{"compound": "N replacing O near the interface of an amorphous Al2O3 layer on amorphous InGa3Zn2O8", "system": "site with 2 Ga and 1 In neighbors in amorphous InGa3Zn2O8, 1.1 Å away from interface 1", "method": "HSE06", "remark": "one site in one model; a metastable level; the glass itself may hold the carrier; includes a wider rearrangement of the stack; not converged with the cell's size; this method missed its lab check", "defect level (+2/+1) above E_V of a-InGa3Zn2O8 [eV]": 2.43, "E_C − E_t (+2/+1, a-InGa3Zn2O8) [eV]": 0.43, "defect level (+2/+1) above E_V of a-Al2O3 [eV]": 2.17, "E_C − E_t (+2/+1, a-Al2O3) [eV]": 3.27, "defect level (+1/0) above E_V of a-InGa3Zn2O8 [eV]": 2.42, "E_C − E_t (+1/0, a-InGa3Zn2O8) [eV]": 0.44}